{"formula": "MoW2Nb2(1 1 0) surface", "sg": "Fmm2", "case": "5.2 Å thin film", "xc": "r²SCAN", "average DOS within approximately ±0.2 eV of the Fermi level [states/eV per atom]": 1.048}
{"formula": "NiPdCoMn", "sg": "P42/mmc", "case": "neutral V_Mn, 32-atom supercell, referenced to the pure elements", "xc": "r²SCAN", "remark": "doubtful: it includes the strain energy of another functional's geometry", "E_form [eV]": 1.99}
{"formula": "Pb2SrF6", "sg": "Immm", "case": "neutral V_F (10-fold site), 36-atom supercell", "xc": "PBEsol+D3(BJ)", "total magnetic moment per cell [μB]": 1, "largest single-site spin moment (m_max) [μB]": 0.259}
{"formula": "Mn2RuZnN", "sg": "P4/mmm", "case": "Co substituting for Zn, 1 in 8", "xc": "PBEsol", "cell length a [Å]": 3.767, "c-axis lattice parameter [Å]": 3.973, "average distance from the dopant site to its 12 nearest neighbors [Å]": 2.662, "relative change in volume per atom [%]": -0.327}
{"formula": "TlBeSbCl6", "sg": "P3", "case": "2D sheet, thickness of 2 layers", "xc": "LDA", "hole effective mass (harmonic mean over directions) [m0]": 3.920}
{"formula": "orthorhombic silver gallium sulfide(0 1 0) surface", "case": "4.0 Å thin film", "xc": "HISS", "ionization potential (IP) [eV]": 7.23}
{"formula": "Rb2RuCl4Br2", "sg": "I4/mmm", "xc": "r²SCAN", "remark": "doubtful: the run may have ended in a false, metastable or unconverged electronic or spin state", "calculated band gap [eV]": 0.00}
{"formula": "CoIrTa4", "sg": "P4/mcc", "xc": "PBEsol", "stiffness matrix element C33 [GPa]": 431.1, "stiffness matrix element C44 [GPa]": 82.07, "Poisson's ratio (Voigt–Reuss–Hill average)": 0.347, "aggregate compressional wave velocity V_P [km/s]": 4.643, "transverse elastic wave velocity in the polycrystal [km/s]": 2.245, "Debye temperature from elastic wave velocities [K]": 297.6}